{"formula": "CH3N(CH)CCH adsorbed on Al/Co-terminated CoAl(110)", "xc": "rev-vdW-DF2", "shortest bond from adsorbate C to surface Co [Å]": 1.88, "shortest bond from adsorbate C to surface Al [Å]": 2.06, "C-C bond length within the adsorbate [Å]": 1.38, "longest C-N bond length within the adsorbate [Å]": 1.46}
{"formula": "trigonal Te", "sg": "P3121", "case": "interstitial Ru", "xc": "r2SCAN+rVV10 with HSE06 band edges", "remark": "a lower state may be missing; this method missed its lab check", "lowest stable charge [e]": -1}
{"formula": "adsorbed BH3 on the Si0.5Ge0.5(100)-2×1 surface with singly H-terminated dimers (one H per dimer atom)", "case": "molecular adsorption, coverage 0.82 nm⁻²", "xc": "RPBE-D3//r2SCAN+rVV10", "remark": "not checked against measurements; one random arrangement of the alloy", "adsorption energy (against half a free B2H6 molecule) [eV]": 0.21}
{"formula": "gaseous RhO(OH)⁺", "case": "doublet, cation of: hydroxooxorhodium", "xc": "ωB97X-D3(BJ)", "Hirshfeld charge on the Rh atom [e]": 1.07, "Hirshfeld charge on the lone O on the central Rh [e]": -0.07, "Hirshfeld charge on the hydroxo ligand [e]": 0.00, "Hirshfeld spin population on the Rh atom": 0.46, "Hirshfeld spin population on the lone O on the central Rh": 0.60, "Hirshfeld spin population on the hydroxo ligand": -0.06}